Simulation summary

monoclinic Au2In3SbP4 (space group Cm) | MACE-MPA-0 (machine-learned potential) (remark: doubtful: the cell and its end members may not have kept one structure) | E_mix (ref. In3Au2Sb5 and In3Au2P5, both C2/m) 5.526 meV/atom